DFT results

r2SCAN+rVV10 predicts that Ga₃As₂N [Cmc2₁] (remark: doubtful: it includes the strain energy of another functional's geometry) has a ΔE_f of -0.41 eV atom⁻¹.

DFT-HSE06 gives Mg3ZnSi4N8 [P1] a calculated largest spacing between adjacent energy levels near the Fermi level of 5.176 eV and a calculated highest occupied to lowest unoccupied eigenvalue gap of 5.176 eV.

DFT-r2SCAN predicts that Mg₄SnGeSi₂N₈ [P1] has a unit cell dimension a of 5.153 Å, a b-axis length of 5.491 Å and a c-axis length of 6.586 Å.

DFT-PBEsol gives a H-for-O substitution (site 1 of 4) in Ba₃ZrSn₂O₉ [P4/mmm] (1 in 18) a unit cell dimension a of 4.174 Å, a c-axis length of 12.54 Å, a ⟨d_NN⟩ (dopant site, 2-fold coordination) of 2.089 Å and a volumetric strain based on volume per atom of 1.648 %.

DFT-HSE06 gives an isolated sheet of Hf₄TiSnS₁₂ [P1̄] (2 layers) an electron affinity of 5.59 eV.

DFT-r2SCAN gives a slab model of the (001) surface of WSi₂ (about 8 Å thick, with Ge for the outermost Si) a DOS near E_F (about ±0.2 eV) of 0.523 states/eV per atom.

DFT (LDA) predicts that a neutral H interstitial in RuIr [P-6m2] (36-atom cell) has a DOS near E_F (about ±0.4 eV) of 0.937 states/eV per atom.

DFT-r2SCAN predicts that a (112̄0)-oriented InGaP₂ surface [P3m1] (6.0 Å film) has a γ_surf of 0.71 J m⁻².